Simulation summary

non-crystalline InGaZnO4, Zn atom (bonded to 4 O; 3.62 Å from the defect) at an O vacancy (charge +2; the missing O was bonded to 2 Ga and 1 Zn; nearest metals Ga at 1.6 Å, Zn at 1.9 Å, Zn at 2.5 Å, Ga at 2.8 Å and Zn at 3.1 Å) by r2SCAN (remark: not checked against measurements; a learned potential made the glass; includes a lasting rearrangement of the glass; without the cell's charged background, about 0.2 eV higher per unit of positive charge; with the core hole its sign may differ) => initial-state Zn 1s binding-energy shift (relative to its element's mean in the defect-free film) 0.23 eV, initial-state Zn 1s binding-energy shift (relative to the same atom without the defect) 0.07 eV